First-principles data

We ran r2SCAN on Zn4Ga4Al3 (P-1) and found that its electronic DOS at the Fermi energy is 0.32 per eV per atom.
When NiRuSn4 (I4/mcm) is calculated with r2SCAN, the electronic DOS at the Fermi energy is 0.41 per eV per atom.